DFT results

HISS predicts that interstitial O close to the a-Al2O3/(-201)-oriented β-Ga2O3 interface (0.7 Å into the β-Ga2O3 from interface 1, bonded to 3 Ga at charge +1, bonded to 3 Ga at charge -2) (remark: one site in one model; the defect moves or rebonds away from this site; not converged with the cell's size; its depth differs with its charge; the same calculation in HSE06 missed its lab check) has a thermodynamic transition level ε(0/-2) relative to the β-Ga2O3 VBM of 4.14 eV.
DFT-r2SCAN gives an O vacancy near the interface of amorphous SiO2 on β-Ga2O3(-201) (5.7 Å into the amorphous SiO2 from interface 1, at a site bonded to 2 Si) (remark: one site in one model; a metastable level in HSE06; not converged with the cell's size; the same calculation in HSE06 missed its lab check) a thermodynamic transition level ε(+2/+1) relative to the β-Ga2O3 VBM of 1.75 eV.